Calculations on Cd4ZnO5 in #166 (biaxial ε∥ = -0.8%, (0001) plane) with PET-OMAD-S (machine-learned potential) yield an energy relative to the unstrained cell of 1.059 meV/atom and a mean in-plane stress, positive in tension of -1.748 GPa.
With optB88-vdW, we obtain for MgZnO2 in #166 (uniaxial ε_[0001] = +4.5%, ε⊥ = 0) an energy relative to the unstrained cell of 19.30 meV/atom and a uniaxial stress, positive in tension of 13.65 GPa.
With MACE-MPA-0 (machine-learned potential), we obtain for La2NiZnO6 in #148 (uniaxial strain ∥ [0001]: +1.5%) an energy relative to the unstrained cell of 1.471 meV/atom and a uniaxial stress, positive in tension of 2.598 GPa.
Calculations on Mg2HgSeTe2 in #119 (under biaxial strain of +3.6% in the (001) plane, other dimensions fixed) with PET-MAD-S 1.6 (machine-learned potential) yield an energy relative to the unstrained cell of 21.02 meV/atom and a mean in-plane stress, positive in tension of 2.755 GPa.
Calculations on CoAl7 in P2/m (-1.5% biaxial strain in the (001) plane) with EAM (force field) yield an energy relative to the unstrained cell of 4.144 meV/atom and a mean in-plane stress, positive in tension of -2.813 GPa.
Calculations on SnSi2CGe2 in #156 (uniaxial strain ∥ [0001]: -1%) with PBEsol yield an energy relative to the unstrained cell of 1.144 meV/atom and a uniaxial stress, positive in tension of -1.856 GPa.
With PBE, we obtain for K2PdC2 in #164 (under biaxial strain of -2.25% in the (10-10) plane, other dimensions fixed) an energy relative to the unstrained cell of 12.91 meV/atom and a mean in-plane stress, positive in tension of -3.946 GPa.
Calculations on CdZnS2 in P3m1 (+1% uniaxial strain along [0001]) with SevenNet-l3i5+D3(BJ) (machine-learned potential) yield an energy relative to the unstrained cell of 0.610 meV/atom and a uniaxial stress, positive in tension of 0.887 GPa.
With PET-OMat-S (machine-learned potential), we obtain for SnSi3Ge4 in #38 ([100], [001] shear strain component = +3.6%) an energy relative to the unstrained cell of 5.219 meV/atom and a shear stress of 1.910 GPa.
With PET-OMat-S+D3(BJ) (machine-learned potential), we obtain for rhombohedral SbI3 in R-3 (+1% biaxial strain in the (0001) plane, other dimensions held) an energy relative to the unstrained cell of 0.785 meV/atom and a mean in-plane stress, positive in tension of 0.287 GPa.
With WC, we obtain for ZnGaPS in R3m (-1% biaxial strain in the (0001) plane) an energy relative to the unstrained cell of 2.169 meV/atom and a mean in-plane stress, positive in tension of -1.754 GPa.
With PET-OMAD-S (machine-learned potential), we obtain for RbCuTe in #129 (biaxial ε∥ = +0.5%, (001) plane) an energy relative to the unstrained cell of 0.250 meV/atom and a mean in-plane stress, positive in tension of 0.274 GPa.
With PBE, we obtain for an isolated sheet of Bi2SeTe2 (uniaxial ΔL/L0 = -1% along the in-plane direction orthogonal to a shortest lattice vector) an energy relative to the unstrained cell of 0.547 meV/atom and a uniaxial stress, positive in tension of -0.513 N/m.
Calculations on WMoSe2Te2 in #187 (biaxial ε∥ = +1.2%, (0001) plane) with r²SCAN+rVV10 (remark: doubtful: it includes the strain energy of another functional's geometry) yield an energy relative to the unstrained cell of -3.962 meV/atom.
Calculations on Sn4Ge2HfSiO16 in #69 ([001], [010] shear strain component = +1.2%) with PET-OMat-S+D3(BJ) (machine-learned potential) yield an energy relative to the unstrained cell of 0.257 meV/atom and a shear stress of 0.605 GPa.
Calculations on a sheet of Sn3V2O8 (+2.4% biaxial strain in its plane) with PET-OMat-S (machine-learned potential) yield an energy relative to the unstrained cell of 2.470 meV/atom and a mean in-plane stress, positive in tension of 0.584 N/m.
With PBEsol, we obtain for lanthanum lutetium oxide in #11 (biaxial ε∥ = +1.2%, (100) plane) an energy relative to the unstrained cell of 2.838 meV/atom and a mean in-plane stress, positive in tension of 2.814 GPa.
With PBE, we obtain for Mg2SnGeO6 in #146 (uniaxial strain ∥ [11-20]: +1%) an energy relative to the unstrained cell of 0.797 meV/atom and a uniaxial stress, positive in tension of 2.467 GPa.
Calculations on B2 NiAl in Pm-3m (+1% uniaxial strain along [110]) with EAM (force field) yield an energy relative to the unstrained cell of 0.572 meV/atom and a uniaxial stress, positive in tension of 1.631 GPa.
Calculations on Cr2AgTe4 in #227 (under biaxial strain of +1% in the (001) plane, other dimensions fixed) with PET-OMat-S (machine-learned potential) yield an energy relative to the unstrained cell of 1.795 meV/atom and a mean in-plane stress, positive in tension of 0.986 GPa.
With SevenNet-l3i5 (machine-learned potential), we obtain for Y2GeSiO7 in #8 (biaxial ε∥ = -1%, (010) plane) an energy relative to the unstrained cell of 1.763 meV/atom and a mean in-plane stress, positive in tension of -2.012 GPa.
Calculations on ZnAl6SnN8 in Pm (-3% uniaxial strain along [010]) with SevenNet-l3i5 (machine-learned potential) yield an energy relative to the unstrained cell of 8.455 meV/atom and a uniaxial stress, positive in tension of -8.065 GPa.
Calculations on c-boron arsenide (biaxial ε∥ = -0.8%, (001) plane) with PBE yield an energy relative to the unstrained cell of 1.758 meV/atom and a mean in-plane stress, positive in tension of -2.472 GPa.
Calculations on α-silicon nitride (uniaxial strain ∥ [0001]: +1.2%) with PET-OMat-S+D3(BJ) (machine-learned potential) yield an energy relative to the unstrained cell of 1.781 meV/atom and a uniaxial stress, positive in tension of 4.554 GPa.